First-principles data

At the r2SCAN ΔSCF on r2SCAN+rVV10 geometries level, a C atom (in C9H17HfN2O3; bonded to H, 2 C and Hf; one of 5 alike) of the adsorbed product of the step O-Hf(C5H5)(NMe2)2* + O3 → O-Hf(C5H5)(NMe2)(NMeCH2-OOOH)* (earlier: HfCp(NMe2)3 binds at O-H and loses NMe2 as HNMe2) on α-cristobalite SiO2(101) with 4.9 single silanols per nm² (coverage 0.61 per nm²) (remark: not checked against measurements; the product may have lower forms) shows a C 1s binding energy shift relative to C bonded to H, 2 C and Hf in gas-phase HfCp(NMe2)3 of 0.34 eV, an initial-state part of the C 1s shift (relative to C bonded to H, 2 C and Hf in gaseous HfCp(NMe2)3) of 0.85 eV and a final-state (screening) part of the C 1s shift (relative to C bonded to H, 2 C and Hf in gaseous HfCp(NMe2)3) of -0.51 eV.

According to PBEsol ΔSCF on r2SCAN+rVV10 geometries, a C atom (bonded to H, 2 C and Co; one of 5 alike) of intact adsorbed CoCp(CO)2 on Ru(0001)-p(2×2)-O (θ = 1/4, hcp sites) (adsorbate coverage of 0.99 per nm²) (remark: not checked against measurements) has a core-level C 1s binding-energy shift (relative to C bonded to H, 2 C and Co in gaseous CoCp(CO)2, after adding the adsorbate-free surface's work function) of -1.07 eV.